Simulation summary

Q: What does r²SCAN give for Be2GeSiP4 (I-4)?
A: The static relative permittivity is 10.3.

Task: estimate the r²SCAN result for hexagonal TiB2.
Answer: Ti RMS displacement per axis at 0 K 0.034 Å and B RMS displacement per axis at 0 K 0.050 Å

Q: What does HSE06+SOC give for CB electrons in trigonal Rb2PtC2 (P-3m1, no. 164)?
A: The thermoelectric power at 600 K and a carrier density of 1e+18 cm⁻³ is -587 μV/K, the thermoelectric power at 600 K and a carrier density of 1e+19 cm⁻³ is -390 μV/K, the thermoelectric power at 600 K and a carrier density of 1e+20 cm⁻³ is -202 μV/K and the thermoelectric power at 600 K and a carrier density of 1e+21 cm⁻³ is -64 μV/K.

Task: estimate the r²SCAN+U+rVV10 result for orthorhombic FeOCl (Pmmn, no. 59) (remark: without LO-TO splitting).
Answer: maximum zone-center phonon frequency (no LO-TO splitting) 660 cm⁻¹